First-principles data

[a mean-field microkinetic model on RPBE//rev-vdW-DF2 (worse than guessing on published processes)] Mo thermal ALD process MoO₂I₂/CH₃CH₂I/H₂ on Mo(110), doses: 10 Pa for 2 s then 100 Pa for 10 s then 100 Pa for 10 s, with 5 s purges (remark: this model missed its lab check; saturation is unsure, as dense layers rebuild the surface; no growth of Mo; that may be false, as this functional puts deposition too far uphill): net Mo growth per cycle at 100 °C = 0.00 atoms/nm², net Mo growth per cycle at 200 °C = 0.00 atoms/nm², net Mo growth per cycle at 300 °C = 0.00 atoms/nm², net Mo growth per cycle at 400 °C = 0.00 atoms/nm²
[B2GP-PLYP-D3(BJ)//ωB97X-D3(BJ)] gaseous LaBr3, name: lanthanum tribromide (remark: not checked against measurements): adiabatic IE = 9.44 eV, electron affinity at the fixed neutral geometry = 1.52 eV, EA_adiab = 1.65 eV, vertical detachment energy of the anion = 1.73 eV